Simulation summary

HSE06 gives Fr$_3$OI(10$\bar{1}$0) surface (space group P6$_3$/mmc) (21.1 Å thick film) an E$_{vac}$ − E$_{CBM}$ of 1.55 eV.
r²SCAN predicts that La$_5$CS$_4$(110) surface (space group I4/m) (12.9 Å thick film) has a density of states within about 0.2 eV of the Fermi energy of 0.432 states/eV per atom.